DFT results

Crystal	Case	Theory	Remark	Result
the hcp Ru(0001) / 3.5 Si atoms per nm² / hcp Ru(0001) junction	listed from the bottom up, close-packed rows parallel	r²SCAN	an idealized interface	mean Bader charge of the interlayer's Si atoms 0.33 e; closest Si-Ru approach 2.61 angstrom
Mo/Mo via interface, bcc (110) on both sides, with 12.5 Si atoms/nm² at the interface	listed from the bottom up, close-packed rows parallel	r²SCAN	an idealized interface; a lower structure may exist	mean Bader charge of the interlayer's Si atoms -0.49 e; closest Si-Mo approach 2.53 angstrom
fcc Cu(111)/Si (7.5 atoms/nm²)/fcc Cu(111) interface	listed from the bottom up, close-packed rows parallel, the two leads twinned	r²SCAN	an idealized interface; a lower structure may exist	mean Bader charge of the interlayer's Si atoms 0.08 e; closest Si-Cu approach 2.47 angstrom
Si-decorated interface (8.1 Si/nm²) between two L1_2-phase Al3Sc(111) crystals	listed from the bottom up, close-packed rows parallel, the two leads twinned	r²SCAN	an idealized interface	mean Bader charge of the interlayer's Si atoms -1.54 e; closest Si-Al approach 2.55 angstrom; closest Si-Sc approach 2.78 angstrom